DFT results

We ran HSE06 hybrid DFT on the Sn-S pair (Sn_Hf–S_O) in monoclinic HfO2 (space group #14) (charge +1, spin 1/2, on the O site with 3 Hf at a mean 2.08 Å, about C1 symmetry, nucleus: O with 4 Hf at 2.15 to 2.24 Å, 2.84 Å from the atom with the most spin) (remark: this charge is never the stable one) and found that its Fermi contact hyperfine coupling a_iso of ¹⁷O is -11.4 MHz, its anisotropic ¹⁷O hyperfine coupling constant b (A∥ = a + 2b) is -6.23 MHz, its ¹⁷O nuclear quadrupole coupling e²Qq/h is -0.64 MHz, its η is 0.36, its Voronoi atomic spin population ρ is 0.039 electrons and its integrated s spin density inside the atomic PAW sphere is 0.002 electrons.